Task: estimate the r2SCAN result for the (110) surface of AgCu5 [Amm2] (6.7 Å film).
Answer: surface energy σ 1.50 J/m^2

Q: What does HSE06 give for the (110) facet of HfZrTi2N4 [No. 99] (8.8-Å-thick slab) (remark: doubtful: it includes the strain energy of another functional's geometry)?
A: The surface energy σ is 1.38 J/m^2.

As measured, ZnBr2 (I41/acd) has a formation enthalpy of -76 kcal/mol.
Task: estimate the PET-OMAD-S (machine-learned potential) result for ZnBr2 [No. 122].
Answer: ΔE_f -0.99 eV atom⁻¹

Q: What does r2SCAN+D3(BJ) give for IrSF [P3m1]?
A: The hole conductivity effective mass (directional harmonic mean) is 1.016 m_0.

Q: What does r2SCAN+SOC give for Hf3Pt2PdZnIn2 [Amm2] (remark: doubtful: it includes the strain energy of another functional's geometry)?
A: The ΔE_f is -0.81 eV atom⁻¹.

Task: estimate the WC result for the (11-20) facet of MgHg3SeTe3 [No. 160] (6.8-Å-thick slab).
Answer: conduction band minimum below the vacuum level 3.94 eV

Task: estimate the HSE06 result for a neutral Mg-on-In antisite defect in Mg2InN [No. 166] (28-atom supercell, elemental reference states) (remark: doubtful: it includes the strain energy of another functional's geometry).
Answer: ΔE_f 0.15 eV

Task: estimate the r2SCAN result for the (010) surface of Sc2FeSi2 [C2/m] (3.9 Å film).
Answer: mean nearest-neighbour (NN) spacing 2.376 Å, separation of the film's two opposite outermost atomic planes 2.612 Å and smallest interatomic separation 2.225 Å

Task: estimate the MACE-MPA-0 (machine-learned potential) result for Ba3Sr3SnGeO2 [R-3m].
Answer: bulk elastic modulus 45 GPa

Task: estimate the HSE06 result for the (010) facet of Sr2ZrSnO6 [No. 14] (11.5-Å-thick slab).
Answer: conduction band minimum below the vacuum level 2.58 eV

Task: estimate the LDA result for a Cd-on-Ga substitution in a sheet of HgGaTeI (1/9 substitution) (remark: doubtful: the moment doesn't fit the electron count, so bands are partly filled on this k-mesh).
Answer: calculated widest band gap in the vicinity of the Fermi level 0.842 eV and calculated HOMO-LUMO gap 0.000 eV

Task: estimate the PBEsol result for TaW2 [No. 194].
Answer: elastic stiffness constant C33 367.8 GPa, elastic stiffness constant C44 65.98 GPa, VRH Poisson's ratio 0.360, v_L (polycrystal) 4.620 km/s, speed of sound (shear waves, polycrystal) 2.162 km/s and Debye temperature (elastic) 281.4 K

Q: What does PET-OMAD-S (machine-learned potential) give for SnGeSe4 [No. 112] (remark: without LO-TO splitting)?
A: The highest Γ-point phonon frequency is 300 cm^-1.

Task: estimate the HISS result for a neutral Si vacancy in Sc2Zn3Si [No. 69] (36 atoms per supercell).
Answer: mean density of states in a window of roughly ±0.4 eV centred on E_F 0.426 states/eV per atom

Task: estimate the SOGGA11 result for a Hf-on-Zr substitution (8-fold site) in Zr5Pb3Te [No. 193] (1/20 substitution) (remark: doubtful: it includes the strain energy of another functional's geometry).
Answer: ΔE_sub 0.43 eV

Task: estimate the PBEsol result for the (010) facet of Ag2Te3S [No. 9] (18.1-Å-thick slab).
Answer: surface energy σ 0.36 J/m^2